Simulation summary

crystal; symmetry; theory; remark; energy of formation [eV/atom]; measured
AuZn3; P6_3/mmc; r²SCAN; -; -0.16; AuZn3 (Pm-3n): formation enthalpy -93.8 kJ/mol (298 K)
Cd4S3Te; Cm; GGA-PBEsol; -; -0.54; -
YTiZr; P3m1; RPA@r2SCAN; doubtful: it includes the strain energy of another functional's geometry; 0.25; -
Mg2B; R-3m; OFR2; -; -0.07; -
CaMoSe4; I4_1/a; GGA-PBEsol; -; -0.64; -
Be2HgZnSe4; Cm; SevenNet-l3i5 (machine-learned potential); -; -0.56; -
ordered PbSe0.5Te0.5; P4/nmm; LDA; -; -0.45; -
TaSnSi2CGe3; Cm; r2SCAN+rVV10; doubtful: it includes the strain energy of another functional's geometry; 0.38; -
V3Pd2; I4/mmm; GGA-PBEsol; -; -0.22; -
Hg3NI3; Pm; AM05; -; -0.09; -
PbSi4C3Ge2; Cm; r²SCAN; -; 0.33; -
ScMoV4; F-43m; HSE; -; 0.16; -
MgAg2PbSe4; I-42m; HSE; -; -0.49; -
Lu8Si5C; I-4; r2SCAN+D3(BJ); -; -0.69; -
ordered ZrS1.5Se0.5; Pm; rVV10; -; -1.42; -
NaCdTeI; R3m; SCAN; doubtful: it includes the strain energy of another functional's geometry; -0.89; -